{"compound": "CrMgO7P2", "space_group": "C2", "method": "r2SCAN+U", "bulk over shear modulus": 1.88, "longitudinal sound speed [km/s]": 7.75, "transverse sound speed [km/s]": 4.32, "mean sound speed [km/s]": 4.81, "Debye temperature [K]": 644, "minimum lattice thermal conductivity [W/(m K)]": 1.8}
{"compound": "Cu2GaPt3", "space_group": "Cmmm", "method": "r2SCAN", "remark": "metallic, and in good metals electrons carry most of the heat", "bulk over shear modulus": 3.24, "longitudinal sound speed [km/s]": 4.36, "transverse sound speed [km/s]": 2.04, "mean sound speed [km/s]": 2.29, "Debye temperature [K]": 285, "minimum lattice thermal conductivity [W/(m K)]": 0.82}
{"compound": "C6H6ClCuNO3", "space_group": "P-1", "method": "r2SCAN+rVV10", "bulk over shear modulus": 2.52, "longitudinal sound speed [km/s]": 4.45, "transverse sound speed [km/s]": 2.27, "mean sound speed [km/s]": 2.54, "Debye temperature [K]": 350, "minimum lattice thermal conductivity [W/(m K)]": 1.1}
{"compound": "FFeO4Se", "space_group": "C2/c", "method": "r2SCAN+U", "bulk over shear modulus": 1.44, "longitudinal sound speed [km/s]": 5.32, "transverse sound speed [km/s]": 3.19, "mean sound speed [km/s]": 3.53, "Debye temperature [K]": 449, "minimum lattice thermal conductivity [W/(m K)]": 1.2}
{"compound": "C10H8O2", "space_group": "P21", "method": "r2SCAN+rVV10", "bulk over shear modulus": 2.04, "longitudinal sound speed [km/s]": 3.84, "transverse sound speed [km/s]": 2.09, "mean sound speed [km/s]": 2.33, "Debye temperature [K]": 334, "minimum lattice thermal conductivity [W/(m K)]": 1.0}
{"compound": "CuMn2CrO6", "space_group": "P1", "method": "r2SCAN+U", "bulk over shear modulus": 2.32, "longitudinal sound speed [km/s]": 7.48, "transverse sound speed [km/s]": 3.91, "mean sound speed [km/s]": 4.38, "Debye temperature [K]": 608, "minimum lattice thermal conductivity [W/(m K)]": 1.9}
{"compound": "Ba5PbP2", "space_group": "I4/mcm", "method": "r2SCAN+rVV10", "bulk over shear modulus": 1.58, "longitudinal sound speed [km/s]": 3.11, "transverse sound speed [km/s]": 1.82, "mean sound speed [km/s]": 2.02, "Debye temperature [K]": 178, "minimum lattice thermal conductivity [W/(m K)]": 0.33}
{"compound": "BCuPt2", "space_group": "Cmcm", "method": "r2SCAN", "remark": "metallic, and in good metals electrons carry most of the heat", "bulk over shear modulus": 3.73, "longitudinal sound speed [km/s]": 4.52, "transverse sound speed [km/s]": 2.01, "mean sound speed [km/s]": 2.26, "Debye temperature [K]": 291, "minimum lattice thermal conductivity [W/(m K)]": 0.89}
{"compound": "LiFeSi2O6", "space_group": "P21/c", "method": "r2SCAN+U", "bulk over shear modulus": 1.40, "longitudinal sound speed [km/s]": 7.35, "transverse sound speed [km/s]": 4.44, "mean sound speed [km/s]": 4.91, "Debye temperature [K]": 670, "minimum lattice thermal conductivity [W/(m K)]": 1.9}
{"compound": "F4Fe3O2", "space_group": "C2", "method": "r2SCAN+U", "bulk over shear modulus": 2.62, "longitudinal sound speed [km/s]": 6.93, "transverse sound speed [km/s]": 3.48, "mean sound speed [km/s]": 3.91, "Debye temperature [K]": 518, "minimum lattice thermal conductivity [W/(m K)]": 1.5}
{"compound": "EuHfSi2O7", "space_group": "C2", "method": "r2SCAN", "bulk over shear modulus": 2.20, "longitudinal sound speed [km/s]": 6.28, "transverse sound speed [km/s]": 3.34, "mean sound speed [km/s]": 3.74, "Debye temperature [K]": 476, "minimum lattice thermal conductivity [W/(m K)]": 1.3}
{"compound": "Ho5Au2Bi", "space_group": "I4/mcm", "method": "r2SCAN", "remark": "metallic, and in good metals electrons carry most of the heat", "bulk over shear modulus": 2.54, "longitudinal sound speed [km/s]": 3.05, "transverse sound speed [km/s]": 1.55, "mean sound speed [km/s]": 1.74, "Debye temperature [K]": 174, "minimum lattice thermal conductivity [W/(m K)]": 0.39}